First-principles data

Q: What does DFT (PBEsol) give for ordered Hf0.5Zr0.5S2 (space group Pmmn)?
A: The directionally averaged hole effective mass (harmonic mean) is 0.367 mₑ.

Task: estimate the DFT (PBE) result for V2MnCoAs2 (space group R3m) (-3% biaxial strain in the (11-20) plane).
Answer: E(ε) − E(0) 27.24 meV/atom and average in-plane normal stress (+ tensile, − compressive) -10.94 GPa